At the r²SCAN+rVV10 level, the etch step *MoI + *I → MoI2(g) (the Mo is an adatom, and takes I from the terrace) on Mo(110) with 0.9 I per nm² on its terrace (1.12 nm² cell) shows a Mo-I distance at the transition state (a bond that the reaction forms) of 3.15 Å and a lower bound on the transition state's imaginary frequency of 56 cm-1.